Simulation summary

Crystal  Case  Functional  Remark  Minimum segregation energy over all sites, referenced to an interstitial site in bulk RhAl (negative = attractive) [eV]
oxygen atom in an interstitial hole at the Σ5 (310)[001] symmetric tilt coincidence-site-lattice boundary in CsCl-structure RhAl  one solute atom per 0.84 nm²  RPBE  not checked against measurements  -2.69